otherwise hydrogen-covered silicon (001)-(2×1) surface, reaction Si2H6(g) → SiH3* + SiH3* (dissociative adsorption) at neighbouring atoms of two dimers in one row (bare Si and bare Si), 2.36 nm² cell | HSE06-D3(BJ)//r2SCAN+rVV10 (remark: not checked against measurements) | adsorption energy of the reactant before it reacts (negative values mean binding): -0.58 eV | energy of the product relative to the separated reactants: -2.97 eV
amorphous SiO2 with 4.1 OH/nm², reaction O-H* + AlMe2(OiPr) → O-AlMe(OiPr)* + CH4 (first ligand exchange), 1.45 nm² cell | rev-vdW-DF2//r2SCAN+rVV10 (remark: not checked against measurements; one patch of a glass that a learned potential made; the reference surface relaxed to a lower form) | adsorption energy of the reactant before it reacts (negative values mean binding): -1.62 eV | reaction energy with both reactants and products at infinite separation: -2.92 eV | reaction energy from separated reactants to adsorbed products, before desorption: -2.18 eV